First-principles data

compound & symmetry & case & functional & result \\
\hline
Ge2Si3 & Imma, orthorhombic & biaxial ε∥ = +1%, (010) plane & r²SCAN & distance from Si to its farthest first-shell neighbor 2.418 Å; out-of-plane strain normal to (010) -0.408 % \\
Ge5Si7C4 & Pm & at 10 GPa & r²SCAN & distance from Si to its farthest first-shell neighbor 2.325 Å; (V − V0)/V0 -7.158 % \\
CuMnSc2Si4 & Amm2, orthorhombic & biaxial ε∥ = -1.2%, (001) plane & r²SCAN & distance from Si to its farthest first-shell neighbor 3.088 Å; out-of-plane strain normal to (001) 0.732 % \\
GeSi5Y4 & C2/m, monoclinic & -1% strain applied along the [001] axis & r²SCAN & distance from Si to its farthest first-shell neighbor 3.012 Å; ⟨ε⊥⟩ 0.186 % \\
GeNbSiZr & Pmmm, orthorhombic & - & r²SCAN & distance from Si to its farthest first-shell neighbor 2.682 Å \\
C3Ge2Si4Sn & Imm2, orthorhombic & biaxial ε∥ = -1%, (100) plane & r2SCAN+rVV10 & distance from Si to its farthest first-shell neighbor 1.917 Å; out-of-plane strain normal to (100) 0.412 % \\
silicon diselenide (SiSe2) & Ibam, orthorhombic & -1.5% strain applied along the [100] axis & HSE06+D3 & distance from Si to its farthest first-shell neighbor 2.275 Å \\
Ca3OSi & Imma, orthorhombic & -2% strain applied along the [100] axis & HSE06 & distance from Si to its farthest first-shell neighbor 3.614 Å; ⟨ε⊥⟩ 0.356 % \\
HfSi4Ti & F222, orthorhombic & biaxial ε∥ = -1.2%, (001) plane & r²SCAN & distance from Si to its farthest first-shell neighbor 3.270 Å; out-of-plane strain normal to (001) 0.331 % \\
Pd2NiSi4 & C2/m & -1.6% uniaxial strain along [100] & r²SCAN & distance from Si to its farthest first-shell neighbor 2.507 Å; ⟨ε⊥⟩ 0.584 % \\
β-iron disilicide & - & biaxial ε∥ = -1.5%, (100) plane & HSE06 & distance from Si to its farthest first-shell neighbor 2.544 Å; out-of-plane strain normal to (100) 0.772 % \\
Ga2O5Si & Pnma, orthorhombic & at a pressure of 3 GPa & r²SCAN & distance from Si to its farthest first-shell neighbor 1.641 Å; (V − V0)/V0 -1.882 % \\